BPS<sub>4</sub>(011) surface (space group #23), S-terminated, with S and BP beneath
functional: r2SCAN+rVV10
mean in-plane tensile surface stress: -0.1 N/m

SrHgGeSe<sub>4</sub>(100) surface (space group #40), terminated by a half-occupied layer of Sr, with Se beneath
functional: r2SCAN+rVV10
mean in-plane tensile surface stress: -0.2 N/m